Relaxed structures from a DFT study of interstitial Ni at the Ga core of the 90° Shockley partial in GaP (F-43m)

They can include metastable forms and reference structures, such as a clean host or a free molecule. Learned potentials proposed many of the starting structures, and made any amorphous part.

The defect in the dipole's cell (Ga288NiP288, charge +2, net moment 2 μB), relaxed in r2SCAN:
577
Lattice="18.8726 -18.9398 0.0166 21.1277 18.9398 -0.0294 0 0 15.4207" pbc="T T T"
Ga 17.304 -12.221 0.008
P 10.56 -9.856 0.021
P 17.279 -9.856 0.007
P 23.926 -9.847 0.003
Ga 19.509 -9.069 0.006
P 19.549 -6.706 0.008
P 26.161 -6.719 0.005
Ga 28.377 -5.962 0.024
Ga 8.261 -5.892 0.009
Ga 21.778 -5.916 0.005
P 21.901 -3.551 0.004
P 28.439 -3.595 0.018
P 8.167 -3.528 0.009
Ga 17.514 -2.755 -0.001
Ga 24.131 -2.755 -0.004
P 3.295 -0.402 0.011
P 17.82 -0.404 0.012
Ga 7.565 0.422 0.041
Ga 20.061 0.406 -0.008
P 34.079 2.715 0.001
P 20.338 2.76 0
P 13.827 2.891 -0.001
Ga 16.023 3.616 0.005
Ga 22.58 3.562 -0.004
Ga 36.304 3.564 -0.017
P 22.685 5.922 -0.001
P 29.432 5.866 0.033
P 16.079 5.954 0.01
Ga 18.287 6.725 0.001
Ga 24.925 6.702 0.002
Ga 31.677 6.687 0
P 11.671 9.058 -0.007
P 18.299 9.076 0.004
P 24.956 9.069 -0.002
Ga 13.881 9.818 0.029
Ga 20.508 9.867 -0.006
Ga 27.191 9.858 0.007
P 20.463 12.228 -0.012
P 27.162 12.23 -0.01
Ga 16.049 12.946 -0.007
Ga 22.676 13.016 -0.016
Ga 18.119 16.15 -0.026
Ga 29.416 3.475 0.088
P 13.852 12.162 0.07
Ga 30.658 -2.893 0.225
Ga 13.415 0.594 0.217
P 31.26 -0.6 0.749
Ga 11.182 0.612 1.252
P 33.327 -0.6 1.639
P 11.829 -3.467 1.742
P 10.57 2.836 1.818
P 16.323 -16.17 1.928
Ga 18.538 -15.368 1.931
P 18.428 -13.011 1.932
P 25.046 -12.993 1.92
Ga 13.914 -12.256 1.937
Ga 20.643 -12.219 1.93
P 13.913 -9.869 1.931
P 20.614 -9.862 1.93
P 27.22 -9.861 1.921
Ga 16.158 -9.071 1.937
Ga 22.829 -9.071 1.931
Ga 29.441 -9.138 1.933
P 29.432 -6.805 1.939
P 16.202 -6.697 1.941
P 22.86 -6.714 1.931
P 9.457 -6.62 1.935
Ga 11.729 -5.853 1.868
Ga 18.45 -5.914 1.937
Ga 25.075 -5.938 1.929
P 25.168 -3.576 1.925
P 4.78 -3.543 1.93
P 18.578 -3.548 1.941
Ga 33.748 -2.922 1.931
Ga 27.381 -2.823 1.938
Ga 6.994 -2.706 1.943
Ga 14.164 -2.708 1.896
Ga 20.827 -2.749 1.928
P 27.705 -0.462 1.869
P 21.143 -0.395 1.911
Ga 4.371 0.421 1.941
Ga 23.41 0.407 1.86
Ga 37.753 0.412 1.882
P 4.062 2.773 1.915
P 17.046 2.764 1.935
P 23.7 2.76 1.913
Ga 32.836 3.434 1.93
Ga 25.98 3.524 1.92
Ga 6.237 3.601 1.891
Ga 19.265 3.559 1.932
Ga 12.73 3.688 1.897
P 32.794 5.839 1.918
P 19.364 5.918 1.93
P 26.057 5.899 1.924
P 12.771 6.007 1.928
Ga 8.367 6.745 1.883
Ga 14.989 6.725 1.936
Ga 21.584 6.716 1.928
P 21.613 9.078 1.925
P 28.336 9.07 1.937
Ga 17.192 9.848 1.933
Ga 23.839 9.868 1.924
P 17.149 12.2 1.931
P 23.806 12.233 1.916
Ga 19.345 13.003 1.918
Ga 26.031 13.034 1.918
P 19.228 15.362 1.902
Ga 21.418 16.169 1.895
P 21.112 18.532 1.885
Ga 9.44 -9.028 1.953
Ga 31.628 -6.055 2.041
P 14.608 -0.379 1.995
P 6.638 -0.349 2.024
Ga 16.824 0.405 1.967
Ga 28.312 6.675 1.965
P 14.988 9.064 1.952
P 30.49 2.655 2.066
P 31.585 -3.717 2.173
Ga 29.857 0.366 2.377
P 11.303 -0.374 3.466
Ga 26.599 0.385 3.748
Ga 34.297 0.387 3.71
P 12.826 -6.643 3.836
Ga 24.121 -2.767 3.848
Ga 11.02 -2.716 3.769
P 3.285 -0.406 3.848
P 24.39 -0.409 3.823
P 36.595 -0.414 3.75
Ga 1.056 0.406 3.832
P 34.051 2.737 3.834
P 13.751 2.792 3.821
P 7.314 2.869 3.837
Ga 22.596 3.561 3.845
Ga 36.299 3.552 3.821
Ga 9.503 3.656 3.752
P 22.701 5.927 3.849
P 9.473 5.989 3.8
Ga 24.942 6.718 3.85
P 24.983 9.097 3.847
P 20.454 12.216 3.845
P 27.232 12.315 3.842
Ga 22.666 13.008 3.84
P 22.538 15.368 3.827
Ga 18.119 16.169 3.821
P 19.644 -16.174 3.859
Ga 21.84 -15.364 3.86
P 15.07 -13.024 3.86
P 21.742 -13.014 3.858
Ga 17.302 -12.228 3.858
Ga 23.945 -12.227 3.854
P 10.562 -9.865 3.871
P 17.28 -9.864 3.86
P 23.911 -9.878 3.857
Ga 19.51 -9.075 3.859
Ga 26.117 -9.11 3.851
Ga 12.799 -9.038 3.854
P 26.118 -6.772 3.857
P 19.551 -6.712 3.86
Ga 28.338 -6.089 3.864
Ga 15.093 -5.88 3.868
Ga 21.776 -5.919 3.857
Ga 8.361 -5.753 3.872
P 28.329 -3.769 3.852
P 21.896 -3.557 3.854
P 34.837 -3.621 3.875
P 15.194 -3.506 3.879
P 8.293 -3.274 3.859
Ga 3.612 -2.767 3.856
Ga 17.486 -2.74 3.869
P 17.823 -0.39 3.921
Ga 13.54 0.435 3.917
Ga 20.085 0.406 3.869
P 27.075 2.715 3.872
P 20.353 2.762 3.855
Ga 15.971 3.56 3.857
P 16.051 5.914 3.864
P 29.427 5.859 3.917
Ga 11.677 6.749 3.853
Ga 18.266 6.699 3.857
Ga 31.679 6.675 3.854
P 11.666 9.079 3.86
P 18.287 9.055 3.857
Ga 13.888 9.805 3.887
Ga 20.497 9.855 3.852
Ga 27.225 9.912 3.856
P 13.868 12.139 3.927
Ga 16.048 12.961 3.865
Ni 9.212 -1.198 3.999
Ga 7.609 0.565 3.999
Ga 29.401 3.469 3.984
Ga 30.444 -2.922 4.103
P 29.876 -0.614 4.646
Ga 10.102 0.562 5.331
P 27.801 -0.606 5.514
P 33.42 -0.466 5.686
Ga 37.718 0.402 5.693
P 10.521 2.83 5.683
Ga 8.373 6.737 5.739
P 21.107 18.538 5.723
P 16.3 -16.177 5.781
Ga 18.523 -15.377 5.785
P 18.419 -13.018 5.789
P 25.046 -12.988 5.788
Ga 13.948 -12.217 5.788
Ga 20.636 -12.227 5.788
P 20.607 -9.868 5.789
P 27.223 -9.862 5.776
P 13.929 -9.844 5.78
Ga 16.171 -9.063 5.787
Ga 22.821 -9.08 5.783
Ga 29.437 -9.116 5.804
Ga 9.441 -9.032 5.795
P 29.431 -6.781 5.812
P 16.213 -6.696 5.785
P 22.848 -6.725 5.787
P 9.459 -6.625 5.798
Ga 25.063 -5.963 5.785
Ga 11.729 -5.854 5.792
Ga 18.458 -5.914 5.787
P 4.771 -3.556 5.783
P 18.587 -3.553 5.787
P 25.135 -3.61 5.784
P 11.82 -3.461 5.827
Ga 27.343 -2.914 5.763
Ga 20.833 -2.753 5.784
Ga 33.73 -2.831 5.787
Ga 6.975 -2.702 5.793
Ga 14.127 -2.688 5.843
P 6.481 -0.366 5.845
P 21.148 -0.4 5.793
Ga 4.276 0.422 5.797
Ga 16.684 0.41 5.84
Ga 23.383 0.417 5.77
P 4.063 2.78 5.771
P 17.028 2.76 5.789
P 23.683 2.768 5.781
Ga 19.26 3.55 5.78
Ga 32.92 3.542 5.801
Ga 6.244 3.608 5.784
Ga 12.745 3.587 5.763
Ga 25.948 3.552 5.774
P 12.751 5.935 5.77
P 19.361 5.912 5.783
P 26.046 5.918 5.784
P 32.843 5.91 5.778
Ga 14.968 6.697 5.794
Ga 21.584 6.707 5.777
Ga 28.298 6.7 5.818
P 14.979 9.042 5.811
P 21.613 9.071 5.777
P 28.332 9.086 5.79
Ga 17.187 9.828 5.784
Ga 23.839 9.859 5.774
P 17.152 12.18 5.782
P 23.803 12.225 5.765
Ga 19.343 13.005 5.771
Ga 26.027 13.024 5.765
P 19.225 15.368 5.754
Ga 21.416 16.174 5.754
Ga 31.637 -6.044 5.866
P 31.603 -3.703 5.949
P 30.686 2.703 5.925
P 14.372 -0.328 5.96
Ga 31.283 0.408 6.229
P 9.783 -0.392 7.468
Ga 10.404 -2.695 7.628
P 24.545 -0.408 7.634
Ga 26.851 0.388 7.583
Ga 34.531 0.373 7.568
Ga 9.492 3.645 7.638
P 19.642 -16.174 7.713
Ga 21.842 -15.368 7.715
P 15.073 -13.013 7.719
P 21.75 -13.011 7.715
Ga 17.304 -12.22 7.719
Ga 23.947 -12.195 7.707
P 10.56 -9.857 7.727
P 17.279 -9.855 7.719
P 23.926 -9.846 7.71
Ga 12.806 -9.062 7.715
Ga 19.509 -9.069 7.717
Ga 26.139 -9.073 7.703
P 12.852 -6.683 7.704
P 19.549 -6.706 7.719
P 26.161 -6.72 7.713
Ga 28.376 -5.962 7.732
Ga 8.261 -5.888 7.724
Ga 15.111 -5.907 7.718
Ga 21.777 -5.916 7.715
P 21.901 -3.551 7.714
P 28.439 -3.596 7.727
P 34.829 -3.647 7.701
P 8.171 -3.523 7.707
P 15.247 -3.543 7.728
Ga 3.635 -2.76 7.72
Ga 17.513 -2.756 7.723
Ga 24.13 -2.755 7.706
P 3.292 -0.4 7.75
P 17.817 -0.404 7.726
P 36.736 -0.422 7.654
Ga 1.038 0.404 7.709
Ga 7.578 0.42 7.744
Ga 20.059 0.406 7.703
P 27.112 2.735 7.676
P 34.079 2.715 7.711
P 7.338 2.787 7.693
P 20.337 2.76 7.712
P 13.82 2.885 7.714
Ga 16.016 3.613 7.717
Ga 22.58 3.563 7.707
Ga 36.304 3.564 7.695
P 22.685 5.922 7.71
P 29.432 5.866 7.741
P 9.469 5.977 7.661
P 16.077 5.952 7.721
Ga 11.68 6.724 7.695
Ga 18.285 6.723 7.711
Ga 24.925 6.703 7.713
Ga 31.677 6.687 7.707
P 11.671 9.056 7.703
P 18.298 9.074 7.714
P 24.957 9.07 7.707
Ga 13.881 9.816 7.739
Ga 20.507 9.867 7.704
Ga 27.192 9.86 7.718
P 20.463 12.227 7.699
P 27.163 12.232 7.699
Ga 16.048 12.945 7.704
Ga 22.676 13.017 7.694
P 22.553 15.378 7.685
Ga 18.118 16.15 7.686
Ga 29.416 3.475 7.797
P 13.851 12.161 7.78
Ga 30.658 -2.894 7.934
Ga 13.392 0.591 7.966
P 31.259 -0.6 8.458
Ga 11.167 0.618 9.037
P 33.325 -0.6 9.349
P 11.768 -3.431 9.512
P 10.568 2.854 9.54
P 16.323 -16.17 9.64
Ga 18.539 -15.367 9.643
P 18.429 -13.011 9.643
P 25.046 -12.982 9.627
Ga 13.914 -12.257 9.649
Ga 20.644 -12.22 9.641
P 13.913 -9.871 9.646
P 20.615 -9.862 9.641
P 27.221 -9.859 9.628
Ga 16.158 -9.073 9.649
Ga 22.829 -9.071 9.64
Ga 29.442 -9.136 9.642
P 29.432 -6.804 9.648
P 22.861 -6.714 9.64
P 9.451 -6.638 9.644
Ga 18.45 -5.916 9.649
Ga 25.076 -5.938 9.638
Ga 11.71 -5.827 9.593
P 25.17 -3.577 9.634
P 4.815 -3.537 9.648
Ga 33.747 -2.922 9.641
Ga 20.829 -2.75 9.641
Ga 27.382 -2.823 9.648
Ga 14.126 -2.707 9.626
P 27.705 -0.463 9.578
P 21.144 -0.396 9.621
Ga 23.41 0.406 9.569
Ga 37.749 0.412 9.596
P 4.074 2.769 9.626
P 17.042 2.762 9.646
P 23.7 2.758 9.623
Ga 32.836 3.435 9.639
Ga 25.98 3.522 9.629
Ga 6.239 3.616 9.593
Ga 19.262 3.558 9.643
Ga 12.733 3.694 9.612
P 32.793 5.839 9.627
P 19.362 5.917 9.64
P 26.056 5.896 9.634
P 12.772 6.012 9.64
Ga 8.37 6.747 9.586
Ga 14.99 6.727 9.648
Ga 21.583 6.715 9.638
P 21.613 9.078 9.635
P 28.335 9.064 9.646
Ga 17.193 9.848 9.643
Ga 23.839 9.869 9.633
P 17.149 12.2 9.641
P 23.808 12.236 9.625
Ga 19.346 13.002 9.628
Ga 26.034 13.034 9.628
P 19.228 15.361 9.614
Ga 21.417 16.168 9.61
P 21.106 18.531 9.604
Ga 9.44 -9.037 9.659
P 16.203 -6.699 9.656
P 18.582 -3.55 9.658
Ga 7.049 -2.717 9.675
P 14.608 -0.386 9.716
Ga 4.409 0.416 9.666
Ga 16.821 0.403 9.681
Ga 28.311 6.671 9.674
P 14.989 9.065 9.662
Ga 31.628 -6.055 9.751
P 6.705 -0.355 9.761
P 30.49 2.655 9.776
P 31.584 -3.717 9.883
Ga 29.857 0.366 10.086
P 11.231 -0.348 11.264
Ga 34.292 0.388 11.42
P 12.817 -6.638 11.548
Ga 10.72 -2.67 11.487
P 24.391 -0.41 11.533
P 36.589 -0.414 11.461
Ga 1.062 0.408 11.542
Ga 26.599 0.384 11.458
P 34.049 2.738 11.545
P 13.742 2.777 11.531
P 7.312 2.901 11.545
Ga 36.298 3.551 11.531
Ga 9.507 3.683 11.474
P 9.473 6.009 11.511
P 22.548 15.369 11.537
Ga 18.116 16.17 11.531
P 19.65 -16.173 11.568
Ga 21.848 -15.367 11.569
P 15.07 -13.026 11.569
P 21.745 -13.016 11.568
Ga 17.302 -12.229 11.569
Ga 23.946 -12.223 11.564
P 10.56 -9.869 11.581
P 17.282 -9.865 11.57
P 23.911 -9.875 11.567
Ga 19.511 -9.076 11.569
Ga 26.118 -9.109 11.559
Ga 12.794 -9.034 11.565
P 26.119 -6.772 11.567
P 19.554 -6.714 11.57
Ga 28.338 -6.088 11.574
Ga 15.086 -5.881 11.579
Ga 21.779 -5.92 11.568
Ga 8.331 -5.802 11.577
P 28.329 -3.768 11.563
P 21.901 -3.559 11.565
P 34.835 -3.621 11.585
P 15.183 -3.509 11.59
P 8.344 -3.384 11.571
Ga 3.628 -2.772 11.565
Ga 24.124 -2.768 11.559
Ga 17.479 -2.742 11.579
P 3.297 -0.41 11.556
P 17.828 -0.394 11.629
Ga 13.499 0.411 11.619
Ga 20.088 0.404 11.578
P 27.075 2.714 11.582
P 20.352 2.76 11.564
Ga 15.962 3.552 11.567
Ga 22.594 3.558 11.555
P 16.048 5.91 11.574
P 22.697 5.923 11.559
P 29.426 5.857 11.627
Ga 18.264 6.697 11.567
Ga 24.938 6.711 11.56
Ga 31.678 6.673 11.564
Ga 11.681 6.757 11.564
P 11.668 9.087 11.57
P 18.287 9.054 11.567
P 24.975 9.086 11.557
Ga 13.89 9.808 11.597
Ga 20.497 9.854 11.562
Ga 27.215 9.891 11.566
P 13.869 12.142 11.637
P 20.456 12.216 11.555
P 27.214 12.282 11.551
Ga 16.049 12.962 11.575
Ga 22.668 13.008 11.55
Ga 7.632 0.598 11.72
Ga 29.4 3.467 11.695
Ga 30.444 -2.921 11.813
P 29.876 -0.613 12.356
Ga 10.063 0.615 13.017
P 27.801 -0.606 13.224
P 33.418 -0.465 13.397
Ga 37.716 0.402 13.399
P 10.527 2.87 13.409
P 21.104 18.537 13.425
P 16.301 -16.177 13.49
Ga 18.524 -15.376 13.493
P 18.42 -13.018 13.499
P 25.046 -12.978 13.501
Ga 13.948 -12.219 13.497
Ga 20.637 -12.227 13.497
P 20.608 -9.868 13.499
P 27.223 -9.855 13.488
P 13.93 -9.847 13.486
Ga 16.171 -9.064 13.495
Ga 22.823 -9.081 13.495
Ga 29.438 -9.113 13.515
Ga 9.439 -9.042 13.509
P 29.431 -6.778 13.523
P 16.214 -6.698 13.492
P 22.85 -6.726 13.498
P 9.449 -6.644 13.505
Ga 25.065 -5.964 13.496
Ga 18.459 -5.916 13.496
Ga 11.706 -5.833 13.491
P 4.798 -3.557 13.486
P 18.591 -3.555 13.491
P 25.136 -3.611 13.495
P 11.755 -3.433 13.488
Ga 27.344 -2.915 13.474
Ga 20.836 -2.754 13.492
Ga 33.729 -2.83 13.498
Ga 7.025 -2.736 13.479
Ga 14.086 -2.685 13.534
P 6.535 -0.396 13.533
P 21.15 -0.401 13.503
Ga 4.31 0.418 13.487
Ga 16.689 0.408 13.545
Ga 23.384 0.416 13.48
P 4.072 2.776 13.48
P 17.028 2.759 13.497
P 23.682 2.767 13.491
Ga 19.259 3.549 13.489
Ga 25.947 3.549 13.485
Ga 32.919 3.542 13.512
Ga 6.245 3.621 13.501
Ga 12.753 3.601 13.47
P 12.757 5.947 13.48
P 19.36 5.912 13.493
P 26.044 5.915 13.495
P 32.842 5.91 13.49
Ga 8.373 6.747 13.453
Ga 14.973 6.703 13.504
Ga 21.584 6.707 13.487
Ga 28.297 6.695 13.529
P 14.982 9.047 13.522
P 21.613 9.07 13.487
P 28.329 9.078 13.501
Ga 17.19 9.831 13.494
Ga 23.839 9.858 13.485
P 17.154 12.182 13.492
P 23.802 12.225 13.476
Ga 19.344 13.006 13.48
Ga 26.028 13.018 13.474
P 19.224 15.369 13.462
Ga 21.416 16.174 13.459
Ga 31.637 -6.042 13.577
P 14.383 -0.33 13.65
P 30.685 2.703 13.636
P 31.603 -3.702 13.66
Ga 31.282 0.408 13.94
P 9.755 -0.395 15.134
Ga 10.397 -2.698 15.327
P 24.545 -0.408 15.345
Ga 26.851 0.388 15.294
Ga 34.531 0.373 15.278
P 19.642 -16.174 15.42
Ga 21.841 -15.368 15.422
P 15.073 -13.014 15.428
P 21.75 -13.011 15.423
Ga 23.947 -12.196 15.424
Ga 12.806 -9.064 15.416
Ga 26.139 -9.072 15.418
P 12.853 -6.686 15.39
Ga 15.111 -5.906 15.421
P 34.829 -3.646 15.411
P 15.247 -3.542 15.408
Ga 3.633 -2.762 15.414
P 36.736 -0.422 15.362
Ga 1.039 0.404 15.403
P 27.112 2.735 15.387
P 7.338 2.788 15.403
Ga 9.49 3.66 15.355
P 9.465 5.988 15.377
Ga 11.68 6.726 15.406
P 22.552 15.378 15.387
